First-principles data

| Compound | Space group | Case | Method | Remark | Result |
|---|---|---|---|---|---|
| bare, unpassivated (001) surface of the monoclinic polymorph of HfO2 | - | F atom (bonded to B, and to Hf of the surface; F-B 1.57 Å, F-surface Hf 2.08 Å) of intact adsorbed BF3, coverage 0.95 per nm² | r2SCAN ΔSCF on r2SCAN+rVV10 geometries | not checked against measurements; the surface is metastable, as it has a lower form; partly dissociated, with a bond stretched by over 18%; at best metastable, as a reacted form is lower; a bond of the surface opens | F 1s BE shift (reference: F attached to B in BF3 vapor) -2.26 eV; initial-state term of ΔEB(F 1s) relative to F attached to B in BF3 gas 0.25 eV; final-state effect on the F 1s core-electron binding energy shift from F bonded to B in gaseous BF3 -2.51 eV |
| β-Si3N4(0001) (6.0 OH/nm², 6.0 NH/nm²) | - | Hf atom (in C11H24HfN3; bonded to 3 N and 5 C, and to O of the surface) of reacted HfCp(NMe2)3 (turned into C11H24HfN3 (with H from the slab, on O)), coverage 0.67 per nm² | r2SCAN+rVV10 | the surface is metastable, as it has a lower form; other products may be lower | length of the shortest hafnium–nitrogen bond 2.03 Å; longest Hf-N bond distance 2.40 Å; length of the shortest hafnium–carbon bond 2.52 Å; longest Hf-C bond distance 2.55 Å; d(Hf–O_surf) 2.22 Å; Δz above the uppermost heavy atom of the adsorbate-free surface 2.3 Å |
| (101) surface of α-cristobalite SiO2 with a single-silanol density of 4.9 nm⁻² | - | Si atom (in C6H18SbSi2Zn; bonded to 3 C and Sb; one of 2 alike) of the adsorbed product of the step O-ZnCl* + Sb(SiMe3)3 → O-Zn(Sb(SiMe3)2)* + SiMe3Cl (earlier: ZnCl2 binds at O-H and loses Cl as HCl), coverage 0.61 per nm² | HSE06 ΔSCF on r2SCAN+rVV10 geometries | not checked against measurements; the product may have lower forms; less sure, as electrons probably drifted into a level that the hole pulls down | core-level Si 2p3/2 binding-energy shift (relative to Si bonded to 3 C and Sb in gaseous Sb(SiMe3)3) 0.08 eV |
| reactant-side complex (gas-phase oxidative addition, NiCl2 + N2H4 → Ni(NH2)2Cl2) | - | triplet | ωB97X-D3(BJ) | - | scissile N–N bond distance 1.43 Å; Mayer index for the N–N bond that undergoes scission 1.07; Ni–N bond length (shorter bond formed by the reaction) 2.04 Å; Mayer bond order (MBO) of the shorter Ni–N bond made in the reaction 0.50; Ni-N distance, longer of the reaction's new bonds 2.92 Å; Mayer bond order (MBO) of the longer Ni–N bond made in the reaction 0.00 |
| the reaction CH2C* → CHC* + H* on Rh(100) | - | - | r2SCAN+rVV10//rev-vdW-DF2 | the same calculation in rev-vdW-DF2 missed its lab check | activation energy from the adsorbed reactant 0.45 eV |
| the reaction Al(C2H5)I* → AlI* + C2H5* on Al/Cu-terminated η2-CuAl(001) (axes b < c < a) | - | - | rev-vdW-DF2 | this method puts whole depositions too far uphill | ΔEr (each adsorbed species calculated separately) -0.13 eV |
| bare hexagonal La2O3(0001) surface | - | surface O atom (bonded to 4 La; 0.7 Å below the adsorbate-free surface's top heavy atom) beside intact adsorbed hexafluoroacetylacetone (enol), coverage 0.83 per nm² | r2SCAN on r2SCAN+rVV10 geometries | a little less sure, as it converged slowly | final-state partial charge on O from Bader analysis, including the charge of the core hole -0.84 e |
| Si2N2O | Cmc21 | C on N's site next to N on O's site, charge -1, spin 1/2, about C1 symmetry, nucleus: N with 2 Si at 1.62 Å, part of the defect, 2.76 Å from the atom with the most spin | DD-PBE0 on HSE06 geometries | - | isotropic hyperfine parameter A_iso of ¹⁴N 27.6 MHz; ¹⁴N dipolar HFCC A_dip (A∥ = A_iso + 2A_dip) 3.86 MHz; ¹⁴N NQCC 0.87 MHz; site spin magnetisation (Voronoi-cell integration) 0.079 electrons |
| Au(111) (clean surface) | - | ordered monolayer of the carboxylic acid C11H5F17O2 (R-COOH → RCOO* + ½ H2, R = 1H,1H,2H,2H-perfluorodecyl) | r2SCAN+rVV10 on rev-vdW-DF2 geometries | not checked against measurements; without the herringbone reconstruction; a small difference, which magnifies errors | energy change per molecule added on taking the packing density from 2.29 to 2.75 per nm² (negative if energy is released) -0.7 eV; energy change per molecule added on taking the packing density from 2.75 to 3.43 per nm² (negative if energy is released) -1.1 eV |
| Al on In's site with added F near the interface of amorphous HfO2 on amorphous In2O3 | - | 3.0 Å into the amorphous In2O3 from interface 1 | HISS | one site in one model; includes a wider rearrangement of the stack; not checked against measurements | F binding energy with EF at the conduction band edge of a-In2O3 (free-atom reference, positive = bound) 4.56 eV |
| α-AlF3(01-12) at its sixfold-coordinated site | - | reaction Al* + F* + Hdmae(g) → Al(dmae)* + HF(g) (dmae = 2-dimethylaminoethoxide) at a top Al atom (originally bonded to 6 F), 1.92 nm² cell | HSE06-D3(BJ)//r2SCAN+rVV10 | not checked against measurements | ligand-uptake reaction energy -0.82 eV |
| SiO2/Si(110) | - | Si atom (bonded to 1 O at 1.61 Å and 3 Si at 2.33 Å; bonded to the added O; 6.4 Å into the Si from the interface) at interstitial O (charge 0; 7.9 Å into the Si from the interface) in a stack | HSE06 ΔSCF | atoms' shifts narrowly missed their lab check; one small model of the interface; the frozen core made Si's shifts 12% too large in test molecules | Si 2p binding energy minus its mean over interior atoms of the silicon without the defect 0.59 eV |
| the reaction WCl5* → WCl4* + Cl* on Si-terminated tetragonal WSi2(112) precovered with 7.2 H per nm² | - | 1.24 nm² cell | harmonic transition-state theory on r2SCAN+rVV10//rev-vdW-DF2 | the same calculation in rev-vdW-DF2 missed its lab check on clean surfaces' barriers; the surface itself rearranges; the layer rearranges into a higher form than its reference, and a lower one may exist; may be too fast, as any rise to the separated fragments isn't counted | log10 of the reactive sticking probability at 300 °C, assuming no blocking by the layer 0.0 |
| gallium nitride | - | Ta at an interstitial site (Ta_i), net spin 0 μB at charge +5 and 1 μB at charge +4 | HSE | the same atoms are lower as another defect; an unsure charge correction | transition level (5+/4+) above Ev 0.68 eV; transition level (5+/4+) below Ec 2.53 eV |
| scission of surface-bound CH3C(C)(CH2)NH2 into surface-bound CH3C(CH2)NH2 and a carbon adatom on Pt(111) | - | - | harmonic transition-state theory on RPBE//rev-vdW-DF2 | - | 200 °C forward rate constant, log10(k/s⁻¹) 10.1; 300 °C forward rate constant, log10(k/s⁻¹) 10.8; 400 °C forward rate constant, log10(k/s⁻¹) 11.4; log10 of the reverse rate constant in s⁻¹ at 300 °C, per site at unit coverages 7.5 |
| LiF | Fm-3m | in shear on (110) along [1-10], other stresses relaxed | GGA-PBEsol | not checked against measurements; in r2SCAN an instability sets in before the peak | shear strain (engineering) at peak stress 24.5 % |
| gas-phase reaction Rh(Me-amd)(cod) → Rh(cod) + Me-amd | - | Me-amd: N,N'-dimethylacetamidinato, cod: 1,5-cyclooctadiene | a collision-limit estimate on CCSD(T)//PBE0-D3(BJ) | not checked against measurements; the program warned about an electronic state | log10 of the upper-bound first-order rate constant (s⁻¹) in the high-pressure limit at 200 °C -23.3; log10 of the upper-bound first-order rate constant (s⁻¹) in the high-pressure limit at 300 °C -15.6; log10 of the upper-bound first-order rate constant (s⁻¹) in the high-pressure limit at 400 °C -10.2 |
| a-GaZnO (Ga:Zn = 1:2) | - | Zn atom (neighbours O at 1.93, 2.00 and 2.01 Å; H at 1.59 Å; nearest metal Zn at 2.74 Å; 1.59 Å from the defect) at an O vacancy holding one H (charge -1; as H on metal; the missing O was bonded to 1 Ga and 3 Zn; nearest metals Ga at 1.7 Å, Zn at 1.9 Å, Zn at 2.1 Å, Zn at 2.3 Å and Ga at 3.5 Å) | LAK ΔSCF on r2SCAN geometries | not checked against measurements; a learned potential made the glass; metals trap two of the electrons, and in HSE06 such forms are almost never as stable as charge +1; without the cell's charged background, about 0.2 eV higher per unit of positive charge | Zn 2p BE shift vs. mean Zn BE of the defect-free film -0.12 eV |
| α-alumina | R-3c | vacancy–Hf complex (V_Al–Hf_Al), charge -3, spin 1/2, about C1 symmetry, nucleus: Al with 6 O at 1.81 to 2.00 Å, 3.42 Å from the atom with the most spin | HSE | the isotropic part lacks core polarization | aluminum-27 A-tensor principal value closest to zero 19.1 MHz; intermediate-magnitude principal component of A(²⁷Al) 19.8 MHz; largest-magnitude principal value of the ²⁷Al hyperfine tensor 22.0 MHz |
| niobium phosphide | I41md | cleavage on the (001) plane, NbAs-type structure, cut between atomic planes 1.91 Å apart, with Nb outermost on one side and P on the other | r²SCAN | r2SCAN probably overstates the clean faces' magnetism | traction at a rigid opening displacement of 1.4 Å 16.9 GPa; traction at a rigid opening displacement of 1.9 Å 8.87 GPa; traction at a rigid opening displacement of 2.6 Å 3.04 GPa; traction at a rigid opening displacement of 3.6 Å 0.75 GPa |
| Ag substituting for Al at the Σ5 (310)[001] symmetric tilt grain boundary in θ-CuAl2 | - | 1.1 solute atoms per nm² | r²SCAN | may include another fault beside the boundary | d_min(Ag-Al) 2.65 Å; d_min(Ag-Cu) 2.95 Å; QTAIM (Bader) atomic charge of the Ag solute -0.71 e; expansion normal to the boundary relative to the clean boundary 0.01 Å |
| monoclinic zirconia | P21/c | Sr–Cl complex (Sr_Zr–Cl_O), charge -2, spin 1/2, on the O site with 3 Zr at a mean 2.09 Å, about C1 symmetry, nucleus: Zr with 7 O at 2.06 to 2.30 Å, 3.09 Å from the atom with the most spin | PBEsol on HSE06 geometries | hardly checked against measurements for such a metal; much of the isotropic part may be the PAW potential's error; the isotropic part is numerically unsure by about 3 MHz; the orbital term is left out, and may be large; the isotropic part lacks core polarization | ⁹¹Zr isotropic hyperfine coupling constant 27.0 MHz |
| Ni | Fm-3m | step along [010] on the (100) surface, unreconstructed, one layer high, from the vicinal (301) surface with terraces 5.2 Å wide | RPBE on rescaled PBEsol geometries | such dipoles came out smaller than the few measured ones | step-induced dipole moment μ per edge repeat (μ > 0 lowers the work function) 0.173 D |
| Si–C bond cleavage by aqueous F⁻ in the low-k organosilicate cluster model Si(OH)3-CH3 | - | 2 further explicit waters, etchant at 1 mol/L, associative path | ωB97M-V/C-PCM//B3LYP-D4 | this method missed its lab check | maximum Gibbs energy rise from the reactants or any minimum to a later transition state at 25 °C 144.6 kJ/mol; log10 of the per-bond transition state theory rate in s⁻¹ at 25 °C in 1 M etchant -12.5 |